Calculated properties

Compound & System & Method & Remark & Effective coordination number (ECN) of O & Average length of bonds to O [Å] \\
\hline
monoclinic (P21/c) ZrO2 with Gd on 6.25% of the cation sites, Ge on 3.12% of the cation sites and compensating vacancies on 1.56% of the O sites & stress-free, one quasi-random Zr29Gd2GeO63 cell & r2SCAN+rVV10 & - & 3.3 & 2.130 \\
HfO2:(La,W) in the polar Pca2₁ phase, on 6.25% and 3.12% of cation sites respectively & no applied stress, one SQS realization with cell contents Hf29La2WO64 & r2SCAN+rVV10 & - & 3.3 & 2.127 \\
HfO2:(La,Ta) in the polar Pca2₁ phase, on 6.25% and 6.25% of cation sites respectively & (001) film, equibiaxial strain 0%, one SQS realization, cell contents Hf28La2Ta2O64 & r2SCAN+rVV10 & - & 3.3 & 2.131 \\
monoclinic P21/c Hf0.5Zr0.5O2 with 6.25% cation-site La doping and 1.56% of O sites vacant for charge compensation & no applied stress, one SQS realization with cell contents Hf15Zr15La2O63 & r2SCAN+rVV10 & - & 3.4 & 2.141 \\
Hf0.5Zr0.5O2 in the tetragonal P42/nmc structure with Sr replacing 9.38% of the cations, charge-balanced by vacancies on 4.69% of the O sites & no applied stress, one SQS realization with cell contents Zr15Hf14Sr3O61 & r2SCAN+rVV10 & the tetragonal cell is distorted, and is tetragonal only on average; nearer to cubic than to tetragonal & 3.4 & 2.156 \\
antipolar orthorhombic (Pbca) ZrO2 with Al on 12.5% of the cation sites and Nb on 12.5% of the cation sites & stress-free, one quasi-random Zr24Al4Nb4O64 cell & r2SCAN+rVV10 & - & 3.2 & 2.097 \\
oxygen-deficient antipolar Pbca HfO2 with cation fractions of 3.12% La and 3.12% Gd compensated by vacancies at 1.56% of the oxygen positions & no applied stress, one SQS realization with cell contents Hf30LaGdO63 & r2SCAN+rVV10 & - & 3.4 & 2.136 \\
tetragonal ZrO2 (P42/nmc) whose cation sites are 6.25% Y and 6.25% Ga and whose O sites are 3.12% vacant for charge compensation & no applied stress, one SQS realization with cell contents Zr28Y2Ga2O62 & r2SCAN+rVV10 & - & 3.3 & 2.143 \\
layered hexagonal (held flat) ZnO with Li on 16.7% of the cation sites and B on 16.7% of the cation sites & stress-free, one quasi-random Zn32Li8B8O48 cell & r2SCAN+rVV10 & - & 2.6 & 1.693 \\
monoclinic P21/c Hf0.5Zr0.5O2 with 6.25% cation-site Gd doping and 1.56% of O sites vacant for charge compensation & in-plane cell vectors of the polar phase's (111) plane scaled by +2% biaxial strain, own orientation of lowest energy, one special quasi-random Hf15Zr15Gd2O63 cell & r2SCAN+rVV10 & - & 3.3 & 2.132 \\
HfO2:(Y,Nb) in the polar Pca2₁ phase, on 3.12% and 3.12% of cation sites respectively & no applied stress, one SQS realization with cell contents Hf30YNbO64 & r2SCAN+rVV10 & - & 3.4 & 2.129 \\
Sc-doped antipolar orthorhombic Pbca Hf0.5Zr0.5O2 with 12.5% Sc on the cation sites and 3.12% charge-compensating O vacancies on the O sites & no applied stress, one SQS realization with cell contents Hf14Zr14Sc4O62 & r2SCAN+rVV10 & - & 3.4 & 2.133 \\